Calculated properties

Task: estimate the rev-vdW-DF2 result for AlZr2Hf [I4/mmm].
Answer: formation energy -0.26 eV per atom

Task: estimate the DFT (r2SCAN) result for HfWSn [I4/mmm].
Answer: formation energy -0.06 eV per atom

Task: estimate the DFT-PBEsol result for Cu2SnS2Se [Imm2].
Answer: formation energy -0.34 eV per atom

Q: What does vdW-DF3-opt1 give for ZnMg3NaPAs2 [Pmm2]?
A: The formation energy is -0.51 eV per atom.

Q: What does SCAN give for AlCuNiTa [F-43m]?
A: The formation energy is -0.34 eV per atom.

Q: What does vdW-DF2 give for ScBa2AsS3O3 [Fmm2]?
A: The formation energy is -2.04 eV per atom.

Task: estimate the optB88-vdW result for GaIn3Ca2Te8 [Pm] (remark: doubtful: it includes the strain energy of another functional's geometry).
Answer: formation energy -0.67 eV per atom

Task: estimate the hybrid DFT (HSE06) result for NbTa3 [Fm-3m] (remark: doubtful: it includes the strain energy of another functional's geometry).
Answer: formation energy 0.00 eV per atom

Task: estimate the DFT-PBEsol result for SnCdSe2 [P4/mmm].
Answer: formation energy -0.46 eV per atom

Task: estimate the DFT (LDA) result for Pd2PtMg3 [P4/mmm] (remark: doubtful: it includes the strain energy of another functional's geometry).
Answer: formation energy -0.76 eV per atom

Q: What does DFT-PBEsol give for AlGaIn2P4 [Cm]?
A: The formation energy is -0.32 eV per atom.

Task: estimate the DFT (LDA) result for SnK2BrI3 [Immm] (remark: doubtful: it includes the strain energy of another functional's geometry).
Answer: formation energy -1.33 eV per atom